First-principles data

When orthorhombic Zn4SSe2Te (space group Pmm2, No. 25) (at a pressure of 2 GPa) is calculated with GGA-PBEsol (remark: doubtful: the k-mesh, or the interpolation on it, may be too coarse), the mean high-frequency relative permittivity is 7.625.
We ran HSEsol on monoclinic NiOF3 (space group C2/m, No. 12) (uniaxial strain ∥ [010]: -0.8%) (remark: doubtful: the run may have ended in a false, metastable or unconverged electronic or spin state) and found that its net spin moment is 0.60 μB/atom.
When tetragonal TaCoAl5 (space group P4/mmm, No. 123) is calculated with r²SCAN, the formation energy from the elements is -0.31 eV per atom.
When rhombohedral Pb4GeS2Se3 (space group R-3m, No. 166) ((11-20)-plane biaxial strain: -1.5%) is calculated with HSE06, the average volume per atom is 26.2 Å³/atom.
When tetragonal Sr3Fe2O4Br2 (space group I4/mmm, No. 139) (in the unit cell of Sr3Fe2O4Cl2) is calculated with HSE06, the net spin moment is 0.73 μB/atom.
We ran rVV10 on tetragonal CdCoSe2 (space group P-4m2, No. 115) (remark: not the ground state) and found that its lowest zone-center optical phonon frequency (negative if imaginary) is 44.26 1/cm.
We ran HSE06 on tetragonal CuGa4AlTe8 (space group P-42m, No. 111) and found that its theoretical energy gap is 1.07 eV.
We ran r²SCAN on monoclinic Mn6Fe3Co2Ni (space group Cm, No. 8) ((001)-plane biaxial strain: +1.5%) and found that its mean density of states in a window of roughly ±0.4 eV centred on EF is 1.303 states/eV per atom, its ΔE vs. the undeformed cell is 7.377 meV/atom and its average in-plane normal stress (+ tensile, − compressive) is 7.499 GPa.
When tetragonal Zr12Cu3Ni (space group I4/mmm, No. 139) is calculated with GGA-PBEsol, the B0 is 114 GPa.
When cubic Ba2ScAuS6 (space group Fm-3m, No. 225) is calculated with TPSS, the mean density of states in a window of roughly ±0.2 eV centred on EF is 0.540 states/eV per atom.
We ran HSE06 on triclinic Ag3Ga2InSeS5 (space group P1, No. 1) and found that its theoretical smallest direct gap is 1.883 eV.
We ran HSE06 on monoclinic HfTiAu2 (space group C2/m, No. 12) (uniaxial strain ∥ [100]: +1.2%) and found that its net spin moment is 0.41 μB/atom.
We ran GGA-PBEsol on orthorhombic Rb2SnSb2 (space group Ibam, No. 72) and found that its polycrystalline shear wave velocity is 1.096 km s⁻¹ and its Debye characteristic temperature from elastic data is 105.3 K.
When trigonal Ga2Al2Se3S (space group P3m1, No. 156) (at a pressure of 4 GPa) is calculated with r2SCAN+D3(BJ), the lattice parameter a is 3.630 Å, the lattice constant c is 30.48 Å, the mass density is 4.414 g/cm3, the average nearest-neighbor distance ⟨dNN⟩ is 2.384 Å, the shortest center-to-vertex distance in the Se coordination polyhedron is 2.397 Å and the longest Se–neighbour distance in the first coordination sphere is 2.413 Å.
We ran r2SCAN+rVV10 on trigonal Sn3Si5C6Ge2 (space group P3m1, No. 156) ((0001)-plane biaxial strain: -0.8%) (remark: doubtful: a label or description may not fit the structure that was computed) and found that its longest Si–neighbour distance in the first coordination sphere is 1.985 Å.
We ran BEEF-vdW on Ti3Cu5 (space group Cmmm) and found that its theoretical energy gap is 0.00 eV.
We ran LDA on orthorhombic Pt10InPb (space group Pmmm, No. 47) (remark: doubtful: it includes the strain energy of another functional's geometry) and found that its formation energy from the elements is -0.09 eV per atom.
When hexagonal FeIrAs (space group P-62m, No. 189) is calculated with rSCAN (remark: doubtful), the average volume per atom is 14.7 Å³/atom.
We ran revPBE0 on rhombohedral GdLiS2 (space group R-3m, No. 166) (in the unit cell of GdInS2) (remark: doubtful: the k-points may have missed a band edge, or a crossing of bands) and found that its theoretical energy gap is 3.64 eV.
When tetragonal K2HgSiTe4 (space group I-42m, No. 121) (uniaxial strain ∥ [001]: +1.5%) is calculated with r²SCAN (remark: doubtful), the hole conductivity effective mass (directional harmonic mean) is 0.793 m_e.
When VNi2Si2 (space group I4/mmm) is calculated with r²SCAN, the formation energy from the elements is -0.42 eV per atom.
We ran r2SCAN+D3(BJ) on tetragonal Ti2Ag (space group I4/mmm, No. 139) (uniaxial strain ∥ [001]: -0.75%) and found that its theoretical energy gap is 0.00 eV.
When monoclinic La4FeCuCo2Ge8 (space group Cm, No. 8) (at a pressure of 5 GPa) is calculated with r²SCAN, the mean density of states in a window of roughly ±0.4 eV centred on EF is 0.491 states/eV per atom.
When RbScI4O12 (space group C2) is calculated with GGA-PBEsol, the average volume per atom is 16.6 Å³/atom.
We ran r²SCAN on Sn6Al2PN (space group C2/m) and found that its average distance from the Sn site to its first coordination shell is 2.552 Å.
When LuCo2As2 (space group I4/mmm) is calculated with SevenNet-l3i5 (machine-learned potential), the average volume per atom is 15.7 Å³/atom.
We ran PBEsol+DMFT on Co3Au3In2 (space group Pm) and found that its largest lasting magnetic moment of any d shell in the paramagnetic regime is 1.199 μ_B, its largest instantaneous d-electron local moment is 1.698 μ_B and its QP mass enhancement is 3.415.
We ran r²SCAN on HfZn3AlGa2 (space group C2/m) (C2/m order with 67% unlike pairs) and found that its lattice parameter a is 9.470 Å, its cell parameter along the b axis is 5.569 Å, its lattice constant c is 5.701 Å, its mass density is 7.246 g/cm3 and its average nearest-neighbor distance ⟨dNN⟩ is 2.747 Å.
When MoRh3Al2 (space group P4/mmm) (+1.5% uniaxial strain along [001], other dimensions held) is calculated with LDA (remark: doubtful: the average over energy may be far from the value at the Fermi level itself, and can even change the other way), the mean density of states in a window of roughly ±0.2 eV centred on EF is 0.425 states/eV per atom.
We ran MACE-MPA-0 (machine-learned potential) on TaCo4Au (space group F-43m) and found that its formation energy from the elements is -0.10 eV per atom.
When tetragonal Rb2CdGeTe4 (space group I-42m, No. 121) is calculated with MACE-MPA-0 (machine-learned potential) (remark: without LO-TO splitting), the highest optical phonon frequency at Γ is 200 1/cm.
We ran WC on tetragonal MnFe5Co2 (space group I4/mmm, No. 139) (remark: doubtful: it includes the strain energy of another functional's geometry) and found that its formation energy from the elements is 0.04 eV per atom.